First-principles data

formula & symmetry & case & method & remark & result \\
\hline
orthorhombic Li2SnO3 & Cmmm, no. 65 & - & r2SCAN meta-GGA & doubtful & reciprocal of the direction-averaged inverse hole effective mass 1.336 mₑ \\
tetragonal ordered CdSn0.5Si0.5Bi2 & I-42m, no. 121 & - & DFT (PBEsol) & - & formation energy per atom 0.2 eV/atom \\
tetragonal Fr2MgH4 & I4/mmm, no. 139 & - & HSE06 hybrid DFT & - & calculated lowest direct bandgap 3.882 eV; reciprocal of the direction-averaged inverse hole effective mass 0.916 mₑ \\
tetragonal Mn3PtP & P-4m2, no. 115 & - & rev-vdW-DF2 & doubtful: it includes the strain energy of another functional's geometry & formation energy per atom 0.1 eV/atom \\
Ti3Ru3IrRh2Al3 & Imm2 & - & GW (G0W0 from HSE06) & - & calculated E_g 0.6 eV \\
rhombohedral LiIrSe2 & R-3m, no. 166 & - & r2SCAN+D3(BJ) & doubtful & total (electronic + ionic) dielectric constant 28 \\
tetragonal BeNa2SiSe4 & I-4, no. 82 & - & DFT (PBEsol) & - & volume per atom 23 A^3/atom \\
orthorhombic Ti2GaP & Cmcm, no. 63 & on the lattice of Zr2GaP & rev-vdW-DF2 & - & electronic density of states near the Fermi level (within about 0.2 eV) 0.784 states/eV per atom \\
rhombohedral AuInS2 & R-3m, no. 166 & +1% uniaxial strain along [0001] & ωB97X & - & calculated lowest direct bandgap 6.452 eV \\
trigonal SnGeCO6 & P312, no. 149 & - & r2SCAN meta-GGA & - & formation energy per atom -0.9 eV/atom \\
monoclinic YClBr2 & C2/m, no. 12 & - & r2SCAN+D3(BJ) & - & volume per atom 34 A^3/atom \\
tetragonal Lu2CrAuC & P4/mmm, no. 123 & at 4 GPa & SevenNet-0 (machine-learned potential) & - & lowest zone-center optical phonon frequency (negative if imaginary) -101.1 1/cm \\
tetragonal ordered LiMgAs0.5P0.5 & P-4m2, no. 115 & 2 + 2 superlattice & HSE06 hybrid DFT & - & calculated E_g 2.0 eV \\
orthorhombic Nb2CN & Amm2, no. 38 & - & r2SCAN meta-GGA & - & intrinsic resistivity at 300 K 62 μΩ-cm \\
orthorhombic ScTaO4 & Cmmm, no. 65 & - & revTPSS & - & formation energy per atom -3.1 eV/atom \\
tetragonal Mg2NbPd3 & P4/mmm, no. 123 & +2% biaxial strain in the (100) plane & vdW-DF & - & electronic density of states near the Fermi level (within about 0.2 eV) 0.469 states/eV per atom; average in-plane normal stress (+ tensile, − compressive) 3.719 GPa \\
tetragonal ordered MnIn0.5Ga0.5 & P4/mmm, no. 123 & - & DFT (PBEsol) & without LO-TO splitting & highest optical phonon frequency at Γ 260 1/cm \\
cubic ScYIr4 & F-43m, no. 216 & - & DFT (PBEsol) & - & electronic density of states near the Fermi level (within about 0.2 eV) 0.705 states/eV per atom; Voigt–Reuss–Hill shear modulus 98.17 GPa; VRH Young's modulus 257.5 GPa; C11 324.5 GPa; C12 179.3 GPa; C44 120.1 GPa \\
rhombohedral KLi2As & R-3m, no. 166 & - & HSE06 hybrid DFT & - & volume per atom 24 A^3/atom \\
tetragonal NbRu2Pt & P4/mmm, no. 123 & - & LAK & - & volume per atom 15 A^3/atom \\
rhombohedral ordered Ca2NCl0.5I0.5 & R-3m, no. 166 & - & DFT (PBEsol) & - & effective mass of electrons 0.55 mₑ \\
RbMgAuS2 & Cmme & - & SOGGA & - & formation energy per atom -1.0 eV/atom \\
orthorhombic ordered Sc0.25Ga0.5Al0.25N & Amm2, no. 38 & - & HSE06 hybrid DFT & - & calculated E_g 3.7 eV \\
Ru2Rh4In5Ga & I4mm & +2% uniaxial strain along [110] & PET-MAD-S 1.6 (machine-learned potential) & - & volume per atom 16 A^3/atom \\